HSE06 gives orthorhombic MnCuLiO4 in Imma, #74 a calculated minimum direct band gap of 2.24 eV.
HSE06 predicts that monoclinic C13H14N2O4 in P21, #4 has a calculated minimum direct band gap of 4.32 eV and a calculated SOC-corrected band gap of 4.30 eV.
HSE06 predicts that orthorhombic AgLaSrTeSe2 in Cmcm, #63 has a calculated minimum direct band gap of 2.01 eV, a calculated SOC-corrected band gap of 1.83 eV and a calculated min. direct gap (incl. SOC) of 1.88 eV.
r²SCAN+rVV10 predicts that hexagonal ScGdH2Br4 in P-6m2, #187 has a calculated minimum direct band gap of 3.04 eV.
HSE06 gives tetragonal SrCsP in P4/nmm, #129 a calculated minimum direct band gap of 2.12 eV and a calculated SOC-corrected band gap of 1.97 eV.
HSE06 predicts that orthorhombic TaSr2LiN3F in Pbca, #61 has a calculated minimum direct band gap of 4.12 eV, a calculated SOC-corrected band gap of 4.09 eV and a calculated min. direct gap (incl. SOC) of 4.10 eV.
HSE06 predicts that monoclinic V2HfO6 in Cm, #8 has a calculated minimum direct band gap of 2.81 eV and a calculated SOC-corrected band gap of 2.76 eV.
HSE06 gives ZnSnTeO6 in P-31c a calculated minimum direct band gap of 3.48 eV, a calculated SOC-corrected band gap of 3.33 eV and a calculated min. direct gap (incl. SOC) of 3.49 eV.
HSE06 predicts that monoclinic Pu2NpLi3Te6 in C2/m, #12 has a calculated minimum direct band gap of 1.52 eV.
HSE06 predicts that Tl2MoBr6 in I4/m has a calculated minimum direct band gap of 1.32 eV.
r²SCAN+rVV10 gives monoclinic C14H10CoN6O4 in Cc, #9 a calculated minimum direct band gap of 1.71 eV.
HSE06 gives monoclinic Bi4Te5Se in C2/m, #12 a calculated minimum direct band gap of 0.38 eV and a calculated SOC-corrected band gap of 0.00 eV.
HSE06 predicts that rhombohedral AlMg2BiO6 in R3, #146 has a calculated minimum direct band gap of 3.15 eV, a calculated SOC-corrected band gap of 3.08 eV and a calculated min. direct gap (incl. SOC) of 3.17 eV.
HSE06 predicts that tetragonal B5H9 in I4mm, #107 has a calculated minimum direct band gap of 6.99 eV and a calculated SOC-corrected band gap of 6.70 eV.
HSE06 predicts that orthorhombic AgLaCaSe2S in Cmcm, #63 has a calculated minimum direct band gap of 2.50 eV and a calculated SOC-corrected band gap of 2.16 eV.
HSE06 predicts that orthorhombic InLa3S6 in P21212, #18 has a calculated minimum direct band gap of 1.82 eV and a calculated SOC-corrected band gap of 1.80 eV.